Si (110) surface (space group Fd-3m), slab: 19.2 Å, cut: stepped, 2D cell: 7.69 Å × 10.88 Å by DFT-r2SCAN (remark: may be a surface state) => ionization energy from the highest occupied level 4.94 eV